{"formula": "K2BeO2", "sg": "I4/mmm", "xc": "BEEF-vdW", "atomic volume [Å3/atom]": 19.5}
{"formula": "InAl4P3As2", "sg": "R3m", "xc": "r2SCAN+D3(BJ)", "remark": "doubtful: it includes the strain energy of another functional's geometry", "formation energy [eV atom⁻¹]": -0.59}